Computed values

When the etch step F2(g) → F (on a further Si and a further Si) + F (on a further Si), with the surface's Si-Si parted (the first reaction of F2 near the Si-Si back bond of (*Si)SiF3; once the site has reacted with 2 F2; Ge in place of one of the site's Si neighbours) on Si(100)-(2×1) surface with every surface dimer terminated by one F per atom (1.18 nm² surface cell) is calculated with r2SCAN+rVV10 (remark: not checked against measurements; a ligand bridges two atoms, which the equation doesn't show), the reaction energy with the separated reactants as the zero of energy is -5.90 eV.
When the reaction CH3C(O)CHC(CH2)O* + O* → CH2C(O)CHC(CH2)O* + OH* on Mo(111) is calculated with RPBE//rev-vdW-DF2 (remark: not checked against measurements), the reaction energy with each species adsorbed separately is 0.05 eV.
When the elementary step Al(C2H5)Cl2* → AlCl2* + C2H5* on RhAl(110) with mixed Al/Rh termination is calculated with rev-vdW-DF2 (remark: this method puts whole depositions too far uphill), the reaction energy with each species adsorbed separately is 0.13 eV.
When the reaction cyclo[CCCH2CHCHCCHCH]* → cyclo[CCCH2CHCCCHCH]* + H* on Al/Ir-terminated IrAl(110) is calculated with r2SCAN+rVV10//rev-vdW-DF2 (remark: not checked against measurements), the reaction energy with each species adsorbed separately is -0.42 eV.
We ran RPBE//r2SCAN+rVV10 on the etch step Cl2(g) → 2 Cl (each on 3 W) (Cl2 breaking its Cl-Cl bond) on bare WC(0001), ending in W (0.88 nm² surface cell) (remark: not checked against measurements) and found that its reaction energy with the separated reactants as the zero of energy is -4.68 eV.
When the reaction Me-amd* + HI* → HMe-amd* + I* on Ni(111) (HMe-amd: N,N'-dimethylacetamidine, Me-amd: N,N'-dimethylacetamidinate) is calculated with optB88-vdW//rev-vdW-DF2 (remark: not checked against measurements), the reaction energy with each species adsorbed separately is -1.67 eV.
We ran rev-vdW-DF2//r2SCAN+rVV10 on the reaction [C5H14NSi]* + HfI4 → I* + [C5H14NSi]HfI3* at a full inhibitor layer of (dimethylamino)trimethylsilane (bound by SiMe3(NMe2) → SiC5H14N* + ½ H2; 1.9 per nm²) on bare Ru(0001) (1.57 nm² cell) (remark: not checked against measurements) and found that its energy change of reaction from isolated reactants to adsorbed products is -0.65 eV.
When the reaction Si-O + HF → Si-F + H-O of one molecule with one Si-O bond in porous organosilicate glass (SiCOH) with two methyl groups to three Si (modelled as Si27C18O45H54) (lowest found in a search over such bonds) is calculated with r2SCAN on r2SCAN+rVV10 geometries (remark: the same calculation in r2SCAN+rVV10 missed its lab check on reaction energies; the glass is a bond-switching model), the E(product) − E(empty glass) − E(free molecule) is -0.60 eV.